Computed values

When a single molybdenum adatom on Al(111) whose surface layer is a quarter Sn is calculated with r2SCAN+rVV10 (remark: this method missed its lab check on metal adatoms; the added element's arrangement is assumed; one such structure, met by chance), the adsorption energy from the free atom, once it has entered or rearranged the surface is -6.048 eV.